DFT results

At the PBEsol level, SrCd$_{2}$As$_{2}$ (space group P-3m1, #164) (-0.8% strain applied along the [0001] axis) shows a strain energy per atom of 0.447 meV atom⁻¹ and a uniaxial stress (tension positive) of -0.587 GPa.
According to PBEsol, ordered ZnTe$_{0.25}$S$_{0.25}$Se$_{0.5}$ (space group Cm, #8) (+1.2% strain applied along the [010] axis) has a strain energy per atom of 0.605 meV atom⁻¹ and a uniaxial stress (tension positive) of 0.952 GPa.
At the PBEsol level, W$_{2}$SO$_{5}$ (space group P4mm, #99) (+2.4% [001]/[110] shear strain) (remark: doubtful: it relaxed to a cell whose proportions differ from the given one's by over 8%) shows a strain energy per atom of 0.256 meV atom⁻¹ and a shear stress of 0.190 GPa.
According to WC, alpha-beryllium oxide (+3.6% [11-20]/[1-100] shear strain) has a strain energy per atom of 4.255 meV atom⁻¹ and a shear stress of 5.396 GPa.